Compound	Symmetry	measured	Functional	Formation energy from the elements [eV atom⁻¹]
monoclinic Br2NbS2	C2/m, monoclinic	-	r2SCAN+rVV10	-1.0
PbSn3	P-4m2	-	r²SCAN	0.1
MoN	P63/mmc	MoN (phase not stated): formation enthalpy -17 kcal/mol, or -0.369 eV/atom	r²SCAN	-0.5
tetragonal MgPd	P4/mmm, tetragonal	-	revTPSS	-0.7